## Ba2 Cu1 O3 (Immm)
derived from displacements and Berry phases for the dielectric response (r2SCAN+rVV10) results
lowest polar vibration: 142 cm⁻¹

## NdFeO3 (Pnma)
derived from displacements and Berry phases for the dielectric response (r2SCAN+U) results
lowest polar vibration: 169 cm⁻¹

## Fe1 Nd3 O6 (Cmc21)
derived from displacements and Berry phases for the dielectric response (r2SCAN) results
lowest polar vibration: 111 cm⁻¹

## F4 Mn1 Tl1 (C2/c)
derived from displacements and Berry phases for the dielectric response (r2SCAN+U) results
lowest polar vibration: 37 cm⁻¹